Computed values

crystal & space group & case & functional & remark & result & measured \\
\hline
tetragonal K3Ta2NbO9 & No. 123 & - & DFT-r2SCAN & doubtful & hole mass (harmonic mean over directions) 1.475 m_e & - \\
GeCrTe3 & - & atomically thin sheet, +1.2% in-plane biaxial strain & TPSS & - & hole mass (harmonic mean over directions) 0.235 m_e; largest spin moment on one atom 3.131 μB; energy relative to the unstrained cell 2.579 meV/atom; mean in-plane stress, positive in tension 0.839 N/m & - \\
matlockite (PbFCl) & P4/nmm & - & RPBE & doubtful & hole mass (harmonic mean over directions) 1.669 m_e & - \\
PbCdF4 & P4/mmm & +3% uniaxial strain along [110] & DFT-PBE & - & hole mass (harmonic mean over directions) 2.401 m_e; energy relative to the unstrained cell 3.680 meV/atom; uniaxial stress, positive in tension 2.762 GPa & - \\
monoclinic K2Sb4S7 & No. 15 & - & MS2 & doubtful & hole mass (harmonic mean over directions) 2.191 m_e & - \\
tetragonal CsRbPb2Br6 & No. 123 & - & DFT-PBEsol & - & hole mass (harmonic mean over directions) 0.137 m_e & - \\
anatase TiO2 & - & -1.2% (001) biaxial strain & GFN1-xTB (tight binding) & doubtful & hole mass (harmonic mean over directions) 1.256 m_e & unstrained TiO2 (anatase, I41/amd): hole mass = 0.8 m_e \\
rhombohedral Pb5SeTe4 & No. 166 & - & LAK & doubtful & hole mass (harmonic mean over directions) 0.124 m_e & - \\
monoclinic GeSi5N8 & No. 6 & -1.5% (001) biaxial strain & revPBE & - & hole mass (harmonic mean over directions) 1.132 m_e & - \\
monoclinic WMoSSe3 & No. 8 & - & DFT-PBE & - & hole mass (harmonic mean over directions) 0.840 m_e & - \\
InBN2 & C2/m & - & DFT (LDA) & doubtful: the gap is so narrow that the bands may be inverted & hole mass (harmonic mean over directions) 1.321 m_e & - \\
tetragonal Sc3InN4 & No. 139 & - & DFT-PBEsol & - & hole mass (harmonic mean over directions) 0.496 m_e & - \\
orthorhombic NaAgGeO3 & No. 25 & - & DFT-PBE & doubtful & hole mass (harmonic mean over directions) 1.206 m_e & - \\
cubic HgSO4 & No. 216 & 6 GPa & PBE+SOC & - & hole mass (harmonic mean over directions) 5.601 m_e & - \\
trigonal InSc2N3 & No. 156 & - & mBJ & doubtful & hole mass (harmonic mean over directions) 0.803 m_e & - \\
Hf2ZrTi2S10 & - & atomically thin sheet, uniaxial strain ε_yy = +1%, y in-plane and ⊥ shortest lattice vector & DFT-PBEsol & - & hole mass (harmonic mean over directions) 0.192 m_e; energy relative to the unstrained cell 0.685 meV/atom; uniaxial stress, positive in tension 0.767 N/m & - \\
monoclinic ZnAl6SnN8 & No. 6 & - & DFT-PBE & - & hole mass (harmonic mean over directions) 0.738 m_e & - \\
InGaO3 & Cm & +3% biaxial strain in the (100) plane & DFT-PBE & doubtful & hole mass (harmonic mean over directions) 2.379 m_e & - \\
rhombohedral YScGa2N4 & No. 160 & - & optB88-vdW & - & hole mass (harmonic mean over directions) 0.525 m_e & - \\
CsNaF2 & R-3m & - & revPBE & doubtful & hole mass (harmonic mean over directions) 2.671 m_e & - \\
tetragonal Hf3ZrSe8 & No. 121 & - & DFT-PBEsol & - & hole mass (harmonic mean over directions) 0.265 m_e & - \\
wurtzite GaP & No. 186 & - & DFT-PBE & - & hole mass (harmonic mean over directions) 0.242 m_e; shear modulus (Hill average) 50.58 GPa; Young's modulus (Hill average) 124.4 GPa; elastic constant C11 150.4 GPa; elastic constant C12 46.87 GPa & GaP (F-43m): shear modulus = 56.5 GPa, Young's modulus = 142 GPa; GaP (sphalerite, F-43m): hole mass = 0.67 m_e \\
cubic TlO4Cl & No. 216 & under biaxial strain of +2.25% in the (110) plane, other dimensions fixed & DFT (LDA) & doubtful & hole mass (harmonic mean over directions) 2.457 m_e & - \\
PbGeO2 & P4/nmm & - & DFT-r2SCAN & - & hole mass (harmonic mean over directions) 1.231 m_e & - \\